* amorphous HfO2 between TiN(001) electrodes, N atom (bonded to 3 Hf at 2.03 to 2.15 Å and 1 Ti at 2.14 Å; 0.1 Å from the defect's centre; 2.1 Å into the amorphous HfO2 from the electrode's outer plane) at an O vacancy (2.2 Å into the amorphous HfO2 from the electrode's outer plane) in a stack: DFT (r2SCAN) (remark: one small model of the interface; the stack has a lower, rebuilt form; includes a wider rearrangement of the stack; atoms move off their sites) ground-state net Bader charge on the nitrogen atom -1.76 e, core-hole-induced increase in on-site electron occupation for bands within about 1 eV of E$_F$ 0.00
* amorphous In-Zn oxide (In:Zn = 1:2), Zn atom (bonded to 4 O at 1.98 to 2.06 Å), defect-free, quenched sample 6: HSE06 on r²SCAN geometries (remark: such values missed their lab check; a learned potential made the glass) nuclear quadrupole coupling constant C_Q of ⁶⁷Zn 16.0 MHz
* Mo3Si in Pm-3n, dissolved Re, rich limits set by the pure elements or spontaneous vacancies, ignoring other compounds: DFT (r2SCAN) (remark: this method missed its lab check) equilibrium E$_a$ for Mo-vacancy-assisted diffusion from the ground-state site, Mo-rich 5.17 eV, equilibrium activation energy for diffusion by the Mo vacancy mechanism, relative to its most stable site (Si-rich limit) 4.73 eV
* O vacancy complexed with NH near the a-Al$_2$O$_3$/β-Ga$_2$O$_3$($\bar{2}$01) heterointerface, 1.1 Å into the β-Ga2O3 from interface 1: hybrid DFT (HSE06) (remark: one site in one model; the passivant doesn't stay bonded at the defect; includes a wider rearrangement of the stack; this method missed its lab check) defect transition energy (+2/0) measured upward from the top of the β-Ga$_2$O$_3$ valence band 1.64 eV